Simulation summary

r2SCAN run on Rh, migration of the Co(Rh)–V(Rh) pair, path: the lowest for long-range travel (remark: the same calculation in PBEsol missed its lab check) finished: migration volume (positive if pressure raises the barrier) = 2.1 Å³, slope of the migration barrier with tensile biaxial strain in the (111) plane (minimum over orientations) = -74 meV/%, slope of the migration barrier with tensile biaxial strain in the (111) plane (maximum over orientations) = -35 meV/%, slope of the migration barrier with tensile strain under uniaxial stress along [100] (minimum over orientations) = -96 meV/%, slope of the migration barrier with tensile strain under uniaxial stress along [100] (maximum over orientations) = 27 meV/%